trigonal PaPb2K3O6 (P-3m1)
functional: DFT-r2SCAN
distance to the convex hull: 0.0 meV/atom
E_coh per atom: 4.87 eV atom⁻¹
density: 6.06 g/cc
SOC-corrected formation energy: -2.216 eV atom⁻¹

tetragonal MnCd2SrF8 (I-4)
functional: r2SCAN+U shifted to the HSE06 gap
threshold energy for direct absorption of 1 per micrometer: 6.16 eV
calculated E_onset − Eg: 1.85 eV
threshold energy for direct absorption of 10 per micrometer: 7.05 eV
direct contribution to the absorption coefficient at 589 nm: 0.00 per μm
ideal solar cell efficiency for a 0.5 μm thick absorber with direct absorption only: 0.0 %

fenaksite (FeNaKSi4O10)
functional: r2SCAN+U
elastic shear modulus: 31.8 GPa
Young's modulus: 79.6 GPa
Poisson's ratio: 0.25
density: 2.77 g/cc
bulk modulus: 42.9 GPa
universal anisotropic index: 2.1
experimental value: density = 2.78 g/cm³ (fenaksite, calculated from X-ray cell, natural sample)

hexagonal GaNiMg2 (P6_3/mmc)
functional: DFT-r2SCAN
width of the energy range where the principal components of Re ε differ in sign: 0.49 eV
mean imaginary part of the interband dielectric function from 800 to 2500 nm: 22